[optB88-vdW] cubic V-Al-Sn compound V12Al3Sn (No. 202) (remark: doubtful: it includes the strain energy of another functional's geometry): alloy formation enthalpy from the Pm-3n parent compounds V3Sn and V3Al = -4.264 meV atom⁻¹